First-principles data

compound, space group, case, theory, 1D u_rms(Zn) at 298 K (r2SCAN) [Å]
Ti3Ir2ZnO, Fd-3m, element: Zn, "r2SCAN, harmonic", 0.07
ZnIr2Fe2Ti2Si, "P4mm, no. 99", -, "r2SCAN, harmonic", 0.062